Calculated properties

- NiPt6Fe [P4/mmm], biaxial ε∥ = -2%, (001) plane: EAM (force field) atomic volume 13.7 A^3/atom
- W4Ge3Si5 [Cm]: GGA-PBEsol atomic volume 14.0 A^3/atom